1. hexafluorobutadiene adsorbed on fluorinated anatase TiO2(101), with 5.2 terminal F and 5.2 bridging F per nm², molecularly adsorbed at 0.86 per nm²: HSE06-D3//r2SCAN+rVV10 (remark: not checked against measurements; the gap nearly closes, so it's sensitive to the cell and method) ΔE_ads (negative means binding) -0.37 eV
2. TaC in Fm-3m, fully relaxed (001)[110] shear deformation: DFT-r2SCAN (remark: past the first instability in r2SCAN) volume strain ε_V under 21% applied shear strain 0.7 %, volume strain ε_V under 24.5% applied shear strain 1.2 %, volume strain ε_V under 25.7% applied shear strain 1.4 %, volume strain ε_V under 28% applied shear strain 1.9 %, volume strain ε_V under 31.5% applied shear strain 3.0 %
3. Al3Ni2 in P-3m1, Fe diffusion via vacancies, on the Ni sublattice, in a pair with one Ni vacancy: RPBE on r2SCAN geometries (remark: not checked against measurements; the whole cell distorts, so it may depend on the cell's size; activation energies built on it missed their lab check) barrier to migration parallel to the (001) plane 2.43 eV, upper-bound activation energy for migration in three dimensions 2.45 eV, peak energy of the highest impurity–vacancy exchange step, measured from the most strongly bound impurity–vacancy pair 2.43 eV
4. atomic I adsorbed on Al-terminated NiAl(100): rev-vdW-DF2 (remark: this method missed its lab check) binding energy to the surface (negative if bound) -3.34 eV, E_f (vs. HI(g), H2(g)) -2.22 eV